DFT results

[WC] Pd2AuZn6 (P-62m), neutral palladium on the zinc site (12-fold site), 27-atom simulation cell: average DOS within approximately ±0.4 eV of the Fermi level = 0.319 states/eV per atom
[HSE06] TiNb2C2 (C2/c), (110) surface, 17.8 Å film: vacuum work function = 3.53 eV
[r2SCAN] cubic indium(III) nitride, bromine-for-nitrogen substitution, 1 of 16 replaced (remark: doubtful: the moment doesn't fit the electron count, so bands are partly filled on this k-mesh): total spin moment per cell = 0.573 μB, largest on-site spin moment = 0.022 μB
[r2SCAN+SOC] AgSn4Sb5 (I4/mmm): average DOS within approximately ±0.2 eV of the Fermi level = 0.478 states/eV per atom
[PBEsol] TaSi2 (tantalum disilicide) (P3112), aluminum-for-tantalum substitution, 1 of 9 replaced (remark: doubtful: the average over energy may be far from the value at the Fermi level itself, and can even change the other way): average DOS within approximately ±0.4 eV of the Fermi level = 0.290 states/eV per atom
[PBEsol] Fe5WSi4, film with its surfaces parallel to the (110) planes, thickness: approx. 8 Å, indexing: ordered cell, substitution: Co for outermost Fe: average DOS within approximately ±0.2 eV of the Fermi level = 0.619 states/eV per atom
[r2SCAN-L] ZrPbO4 (I41/a) (remark: doubtful: it includes the strain energy of another functional's geometry): enthalpy of formation = -2.28 eV per atom
[r2SCAN] Ni5Pt3Sn8 (C2/m): enthalpy of formation = -0.37 eV per atom
[PBEsol] RuRhAl2 (Fm-3m), (1 1 0)-oriented surface, t_film = 4.2 Å (remark: doubtful): average DOS within approximately ±0.2 eV of the Fermi level = 1.113 states/eV per atom
[BEEF-vdW] LiSc2NbO6 (R3), titanium-for-niobium substitution, 1 of 4 replaced: computed maximum gap around the Fermi energy = 3.681 eV, computed HOMO-LUMO gap = 0.032 eV
[PBEsol] HgZnS2 (R3m): atomic volume = 22.2 A^3/atom
[PBEsol] In2AlPAs2 (I-4m2): speed of sound (shear waves, polycrystal) = 2.606 km s⁻¹, elastic Debye temperature θD = 294.3 K
[HSEsol] Sc3SnN2 (P63/mmc), phosphorus-for-nitrogen substitution, 1 of 12 replaced: average DOS within approximately ±0.4 eV of the Fermi level = 0.193 states/eV per atom
[MACE-MPA-0 (machine-learned potential)] EuRhSi3 (I4mm), neutral europium vacancy, 25-atom supercell, referenced to the pure elements: defect formation enthalpy ΔHf = 3.52 eV
[rev-vdW-DF2] WAl5 (P6322): average DOS within approximately ±0.4 eV of the Fermi level = 0.185 states/eV per atom
[rev-vdW-DF2] Nb3Au2 (I4/mmm), vanadium-for-niobium substitution (next to 2 Au and 12 Nb), 1 of 15 replaced: average DOS within approximately ±0.4 eV of the Fermi level = 0.683 states/eV per atom
[r2SCAN] Hg3Te2Se (Pm): ΔE_mix vs. R3m HgSe and R3m HgTe = 8.376 meV atom⁻¹
[MACE-MPA-0 (machine-learned potential)] TiNb3 (Fm-3m), (1 1 0)-oriented surface, t_film = 4.6 Å: surface energy γ = 1.89 J m⁻²
[r2SCAN] RhSn (P63/mmc), (11-20) surface, 7.8 Å film: computed energy band gap = 0.00 eV
[LDA] Zr3Ta4C7 (P1), neutral Ta vacancy (site 3 of 4), 42-atom cell: average DOS within approximately ±0.4 eV of the Fermi level = 0.263 states/eV per atom
[HSE12s] rock-salt ScS (Fm-3m), Mn substituting for Sc, 1 in 16: total spin moment per cell = 6.363 μB, largest on-site spin moment = 4.566 μB
[PBEsol] Mg2MnNi3 (P63/mmc), (10-10)-oriented surface, t_film = 4.2 Å: nearest-neighbor distance averaged over all atoms = 2.462 Å, film thickness (nucleus to nucleus) = 2.890 Å, shortest interatomic distance d_min = 2.279 Å
[r2SCAN+rVV10] Ba6NiCu (P-31c), gold-for-nickel substitution, 1 of 4 replaced: substitution energy E_sub = -1.83 eV
[PBEsol] YSc2In3N6 (P4/mmm), neutral nitrogen vacancy (next to 6 In), 48-atom supercell, referenced to the pure elements (remark: doubtful): defect formation enthalpy ΔHf = 1.15 eV
[PBEsol] Ru5Rh (Cm): average DOS within approximately ±0.2 eV of the Fermi level = 0.836 states/eV per atom
[PET-OMAD-S (machine-learned potential)] TaWS2Se2, arsenic-for-selenium substitution (next to 1 Ta and 2 W) in a sheet, 1 of 12 replaced: substitution energy E_sub = 1.45 eV
[evGW0@r2SCAN] InAlN2 (Cm), neutral In vacancy (site 3 of 3), 32-atom cell: computed maximum gap around the Fermi energy = 1.262 eV, computed HOMO-LUMO gap = 1.262 eV; vs experimental value: Al0.5In0.5N (alloy, wurtzite, P63mc): optical gap 2.56 eV (film, sputtered on sapphire, degenerate n-type 10^20-10^21 cm-3, Burstein-Moss shifted)
[HSE06] AlB2-type hafnium diboride (P6/mmm), tungsten-for-hafnium substitution, 1 of 8 replaced: average DOS within approximately ±0.4 eV of the Fermi level = 0.130 states/eV per atom
[PBEsol+DMFT] CoCuSn4 (P4/mmm), (101) surface, 3.6 Å film: largest paramagnetic-state d-shell local moment at long times = 0.791 μB, highest instantaneous on-site magnetic moment of the d electrons = 1.550 μB, mass enhancement m*/m = 1.655
[N12-SX] MnAlSi (I4mm), bismuth-for-silicon substitution, 1 of 16 replaced (remark: doubtful): total spin moment per cell = 0.250 μB, largest on-site spin moment = 0.082 μB
[PBEsol] HfPd5Al (P4/mmm), neutral Al-on-Pd antisite (11-fold site), 56-atom cell: average DOS within approximately ±0.4 eV of the Fermi level = 0.146 states/eV per atom
[BEEF-vdW] BaZrO3 (BZO) (I4/mcm), iridium-for-zirconium substitution, 1 of 6 replaced: total spin moment per cell = 1 μB, largest on-site spin moment = 0.610 μB